DFT results

According to r2SCAN meta-GGA, a F interstitial (F<sub>i</sub>) in ScNi<sub>3</sub>As<sub>2</sub> (C2/m, #12) has an E<sub>b</sub> of one added F atom of 1.94 eV, a relaxation volume of one F interstitial of 12.4 Å3 and a difference in total cell magnetic moment (with minus without one interstitial F atom) of 0.00 Bohr magnetons.